Rh3 S8 (#148), P incorporated on the S sublattice (P_S) (4-fold site), on 1 of 24 sublattice sites | optB88-vdW | density of states within about 0.4 eV of the Fermi energy 0.310 states/eV per atom
Al3 Nb12 Ti1 (#47), neutral Al on the Nb site (Al_Nb) (site 4 of 5), supercell size: 32 atoms | optB88-vdW | density of states within about 0.4 eV of the Fermi energy 1.040 states/eV per atom
Pd1 Rh1 V6 (#200), neutral Rh monovacancy (v_Rh), supercell size: 32 atoms | LDA | density of states within about 0.4 eV of the Fermi energy 1.241 states/eV per atom
Hf2 Se2 Te4 Zr1 (#156) | HSE06+D3(BJ) | density of states within about 0.4 eV of the Fermi energy 0.113 states/eV per atom
Si6 V2 W1 (#21) | vdW-DF3-opt1 | density of states within about 0.4 eV of the Fermi energy 0.413 states/eV per atom
Al2 As1 Sb1 (#8), Te incorporated on the Sb sublattice (Te_Sb) (site 2 of 3), on 1 of 8 sublattice sites | HSE06 (remark: doubtful) | density of states within about 0.4 eV of the Fermi energy 0.208 states/eV per atom
Al1 Au3 Y4 (#25), neutral Y monovacancy (V_Y) (next to 4 Al and 3 Au), supercell size: 32 atoms | r2SCAN+SOC | density of states within about 0.4 eV of the Fermi energy 0.709 states/eV per atom
β-MoB2, Mn incorporated on the Mo sublattice (Mn_Mo), on 1 of 8 sublattice sites | HSE06 | density of states within about 0.4 eV of the Fermi energy 0.229 states/eV per atom
F6 H1 Pd1 (#12), neutral F monovacancy (V_F) (2-fold site), supercell size: 32 atoms | HSEsol | density of states within about 0.4 eV of the Fermi energy 0.257 states/eV per atom
Ag2 Al6 Ga1 (#12), neutral Ga on the Al site (Ga_Al) (next to 4 Ag, 7 Al and 1 Ga), supercell size: 27 atoms | LDA | density of states within about 0.4 eV of the Fermi energy 0.403 states/eV per atom
Ca2 Ga1 In8 (#65) | N12 | density of states within about 0.4 eV of the Fermi energy 0.471 states/eV per atom
Co1 Cu5 Y6 (#12), Li incorporated on the Cu sublattice (Li_Cu) (site 2 of 3), on 1 of 10 sublattice sites | PBEsol | density of states within about 0.4 eV of the Fermi energy 0.725 states/eV per atom
C1 Si1 Ti2 (#194), Ga incorporated on the Si sublattice (Ga_Si), 12.5% Ga-doped | r2SCAN | density of states within about 0.4 eV of the Fermi energy 0.361 states/eV per atom
Co2 Cr1 Ir1 (#63), Cu incorporated on the Co sublattice (Cu_Co), on 1 of 16 sublattice sites | PBEsol (remark: doubtful) | density of states within about 0.4 eV of the Fermi energy 1.080 states/eV per atom | total spin magnetic moment of the cell 3.451 μB | largest atomic spin magnetic moment 0.556 μB
Mo10Si5P (I422), As substituting for Si (next to 8 Mo and 2 P), 1 in 15 | HSE06 | density of states within about 0.4 eV of the Fermi energy 0.554 states/eV per atom
NiAs-type AlP (P63/mmc), Bi substituting for Al, 1 in 24 | r2SCAN | density of states within about 0.4 eV of the Fermi energy 0.142 states/eV per atom
Al2 Cu1 Mn1 Pt2 Ti2 (#115), neutral Cu monovacancy (V_Cu), supercell size: 32 atoms | PBEsol | density of states within about 0.4 eV of the Fermi energy 0.533 states/eV per atom
Co1 Si3 Zr3 (#12) | r2SCAN | density of states within about 0.4 eV of the Fermi energy 0.510 states/eV per atom
Al9 Pd13 (#164) | HISS | density of states within about 0.4 eV of the Fermi energy 0.216 states/eV per atom
LaGeI (P-3m1), neutral O interstitial, 24-atom cell | LDA | density of states within about 0.4 eV of the Fermi energy 0.234 states/eV per atom
Al1 As6 In5 (#2), neutral In monovacancy (V_In) (site 3 of 3), supercell size: 36 atoms | rMS-RPBEl | density of states within about 0.4 eV of the Fermi energy 0.433 states/eV per atom
Au4InSnSb2 (I4/mmm) | r2SCAN-L | density of states within about 0.4 eV of the Fermi energy 0.468 states/eV per atom
Ca1 Nb2 Ru3 (#123), W incorporated on the Nb sublattice (W_Nb), on 1 of 8 sublattice sites | r2SCAN+rVV10 | density of states within about 0.4 eV of the Fermi energy 0.775 states/eV per atom
Co1 Ge2 Hf1 (#129) | r2SCAN | density of states within about 0.4 eV of the Fermi energy 0.469 states/eV per atom